First-principles data

1. Y$_3$Se$_2$ (space group R$\bar{3}$m, rhombohedral): LAK density of states within about 0.2 eV of the Fermi level 0.779 states/eV per atom
2. ZnSc$_2$Sb$_4$ (space group P$\bar{4}$m2, tetragonal): LAK (remark: doubtful: the k-mesh, or the interpolation on it, may be too coarse) density of states within about 0.2 eV of the Fermi level 0.305 states/eV per atom
3. TaV4Mo (space group Cmmm): r²SCAN+rVV10 density of states within about 0.2 eV of the Fermi level 1.190 states/eV per atom
4. PtCo$_3$Ge$_4$ (space group C2/m, monoclinic): DFT (PBEsol) density of states within about 0.2 eV of the Fermi level 0.500 states/eV per atom, shear modulus (Hill average) 75.29 GPa, Young's modulus (Hill average) 196.2 GPa, Poisson's ratio (Hill average) 0.303, longitudinal speed of sound in a polycrystal 5.144 km/s, transverse speed of sound in a polycrystal 2.737 km/s
5. GaV$_2$C (space group P6$_3$/mmc, hexagonal), biaxially strained by +2.4% in the (10$\bar{1}$0) plane: r2SCAN meta-GGA density of states within about 0.2 eV of the Fermi level 0.603 states/eV per atom, energy relative to the unstrained cell 16.44 meV/atom, mean in-plane stress, positive in tension 8.914 GPa
6. Cu$_6$NAsBi$_2$ (space group Fm$\bar{3}$m, cubic): DFT (PBEsol) density of states within about 0.2 eV of the Fermi level 0.786 states/eV per atom
7. AlCu$_3$Ca$_2$Ge$_4$ (space group P$\bar{4}$m2, tetragonal): TM density of states within about 0.2 eV of the Fermi level 0.267 states/eV per atom
8. PtTbC$_2$ (space group Amm2, orthorhombic), uniaxially strained by +2% along [100]: DFT (PBEsol) density of states within about 0.2 eV of the Fermi level 1.935 states/eV per atom, mean Fermi velocity 0.669 10⁵ m/s, spin polarisation near the Fermi level -89.74 %, largest spin moment on one atom 5.741 μB, energy relative to the unstrained cell 2.644 meV/atom, uniaxial stress, positive in tension 2.904 GPa
9. Hf$_5$C$_4$O (space group R$\bar{3}$m, rhombohedral): rev-vdW-DF2 density of states within about 0.2 eV of the Fermi level 0.274 states/eV per atom
10. Ga$_2$Cr$_3$ (space group P4/mbm, tetragonal): DFT (PBEsol) (remark: not the ground state) density of states within about 0.2 eV of the Fermi level 1.128 states/eV per atom, spin polarisation near the Fermi level 35.28 %, largest spin moment on one atom 0.843 μB
11. Sn$_2$AuNi$_3$ (space group P6/mmm, hexagonal): DFT (PBEsol) (remark: doubtful) density of states within about 0.2 eV of the Fermi level 0.613 states/eV per atom
12. ordered Ba$_{0.5}$Ca$_{0.5}$Mn$_2$P$_2$ (space group Pm, monoclinic): HSE06 hybrid DFT density of states within about 0.2 eV of the Fermi level 0.305 states/eV per atom, spin polarisation near the Fermi level 1.92 %, largest spin moment on one atom 3.654 μB